Calculated properties

* Si–Sn bond cleavage in SiH3-SnH3 (a cluster model of SiGeSn) by HF in aqueous solution, 3 further explicit waters, etchant at 1 mol/L, associative path: PBE0-D3(BJ)/SMD//B3LYP-D4 (remark: this method missed its lab check) Gibbs free energy of the reactant complex relative to the separated reactants at 25 °C 29.0 kJ/mol, Gibbs activation energy ΔG‡ of TS1 measured from the separate reactants (2 H transfers with formation of the Si-F bond, 25 °C) 63.9 kJ/mol, relative free energy ΔG of the adduct IM1 at 25 °C (separated reactants taken as zero) 64.4 kJ/mol, Gibbs energy of the 2nd intermediate with respect to the infinitely separated reactants at 25 °C (bond ruptured, new group attached to the centre) 66.8 kJ/mol, ΔG(separated reactants → TS3) at 25 °C with 2 H transfers in TS3 71.8 kJ/mol, G_rel of the product complex (25 °C, reference: infinitely separated reactants) -18.0 kJ/mol
* Ge–O bond cleavage in Ge(OH)2F-OGe(OH)3 (a cluster model of GeO2) by HF in aqueous solution, 3 further explicit waters, etchant at 1 mol/L, associative path: LC-ωPBE-D3(BJ)/SMD//B3LYP-D4 (remark: this method missed its lab check) Gibbs free energy of the reactant complex relative to the separated reactants at 25 °C 13.5 kJ/mol, ΔG‡(TS1) vs. separated reactants (Ge–F formation + H transfer, 25 °C) 21.1 kJ/mol, relative free energy ΔG of the adduct IM1 at 25 °C (separated reactants taken as zero) 3.2 kJ/mol, Gibbs free energy of the second intermediate (adduct) relative to the separated reactants at 25 °C 2.6 kJ/mol, G(TS3, Ge-O forming) − G(separated reactants) at 25 °C 21.5 kJ/mol, Gibbs energy ΔG at 25 °C of the third intermediate (an adduct) referenced to infinitely separated reactants 4.5 kJ/mol
* Si–H oxidation in SiH(GeH3)2–H (SiGe model cluster) by HO2⁻(aq), 3 further explicit waters, etchant at 1 mol/L, multistep oxidation: ωB97M-V/C-PCM//B3LYP-D4 (remark: this method missed its lab check) Gibbs free energy of the reactant complex relative to the separated reactants at 25 °C 30.8 kJ/mol, ΔG of TS1 for Si-O bond formation at 25 °C with respect to the separate reactants 24.1 kJ/mol, ΔGIM relative to the sum of the isolated reactants (adduct intermediate, T = 25 °C) 5.9 kJ/mol, G_rel of TS2 (H–O formation + Si–H scission + O–O scission + H transfer, 25 °C, zero at isolated reactants) 78.8 kJ/mol, G_rel of the product complex (25 °C, reference: infinitely separated reactants) -414.5 kJ/mol
* aqueous-phase HF attack cleaving the B–O linkage of a B(OH)F-OSi(OH)3 cluster representing borosilicate glass, 3 further explicit waters, etchant at 1 mol/L, associative path: LC-ωPBE-D3(BJ)/SMD//B3LYP-D4 (remark: this method missed its lab check) Gibbs free energy of the reactant complex relative to the separated reactants at 25 °C 21.2 kJ/mol, ΔG‡(TS1) vs. separated reactants (B–F formation + H transfer, 25 °C) 36.5 kJ/mol, relative free energy ΔG of the adduct IM1 at 25 °C (separated reactants taken as zero) -9.5 kJ/mol, Gibbs free energy of the second intermediate (adduct) relative to the separated reactants at 25 °C 10.6 kJ/mol, ΔG‡ for B-O bond cleavage via TS3 measured from the separated reactants at 25 °C 34.2 kJ/mol, G_rel of the product complex (25 °C, reference: infinitely separated reactants) 1.9 kJ/mol
* aqueous cleavage of the In-O bond of In(OH)2(H2O)-OSn(OH)3 (a cluster model of an oxide of In, Ga, Zn or Sn, such as IGZO or ITO) by water, 3 further explicit waters, in pure water, hydrolysis: ωB97M-V/C-PCM//B3LYP-D4 (remark: this method missed its lab check; includes the metal's uptake of water; the metal may hold too few waters; forms with a further bridge, which can be much lower, were left out) Gibbs free energy of the reactant complex relative to the separated reactants at 25 °C -93.7 kJ/mol, ΔGTS relative to the free reactants for In–O bond scission at 25 °C -50.6 kJ/mol, G_rel of the product complex (25 °C, reference: infinitely separated reactants) -45.3 kJ/mol
* the aqueous cleavage of the Ge-Sn bond of GeH3-SnH3 (a cluster model of GeSn) by OH⁻, 3 further explicit waters, etchant at 1 mol/L, direct path with no adduct: ωB97M-V/C-PCM//B3LYP-D4 (remark: this method missed its lab check) Gibbs free energy of the reactant complex relative to the separated reactants at 25 °C 40.4 kJ/mol, free energy of TS1 (forming Ge-O, breaking Ge-Sn) relative to isolated reactants at 25 °C 58.5 kJ/mol, ΔG(INT) relative to isolated reactants (bond cleaved, new group on central atom, T = 25 °C) 43.6 kJ/mol, Gibbs free energy change from the isolated reactants to the second transition state (hydrogen transfer) at 25 °C 91.9 kJ/mol, G_rel of the product complex (25 °C, reference: infinitely separated reactants) 46.9 kJ/mol
* aqueous-phase reaction Si(SiH3)2(OH)-SiH3 + HF in the presence of HCl (Si–Si cleavage, Si cluster model), 3 further explicit waters, etchant at 1 mol/L, its parts already together, associative path: ωB97M-V/SMD//B3LYP-D4 (remark: this method missed its lab check) Gibbs free energy of the reactant complex relative to the separated reactants at 25 °C 15.2 kJ/mol, Gibbs activation energy ΔG‡ of TS1 measured from the separate reactants (2 H transfers with formation of the Si-F bond, 25 °C) 73.4 kJ/mol, ΔGIM relative to the sum of the isolated reactants (adduct intermediate, T = 25 °C) 68.7 kJ/mol, ΔG‡ of TS2 for Si–Si scission with 2 H transfers at 25 °C, measured from the separated reactants 117.0 kJ/mol, G_rel of the product complex (25 °C, reference: infinitely separated reactants) -91.5 kJ/mol
* oxidation of SiH(SiH3)2-SiH3 (a cluster analogue of silicon) at its Si-Si linkage by H2O2 plus HF in aqueous media, 3 further explicit waters, etchant at 1 mol/L, its parts already together, multistep oxidation: ωB97M-V/C-PCM//B3LYP-D4 (remark: this method missed its lab check) Gibbs free energy of the reactant complex relative to the separated reactants at 25 °C 36.5 kJ/mol, Gibbs activation energy ΔG‡ of TS1 measured from the separate reactants (4 H transfers with formation of the Si-O bond, 25 °C) 124.6 kJ/mol, free energy ΔG_int at 25 °C of the reaction intermediate prior to bond scission relative to the free reactants 118.6 kJ/mol, Gibbs free energy change from the free reactants to the second transition state (Si–O bond forms as the Si–Si and O–O bonds break, with 2 hydrogen transfers) at 25 °C 135.1 kJ/mol, G_rel of the product complex (25 °C, reference: infinitely separated reactants) -456.3 kJ/mol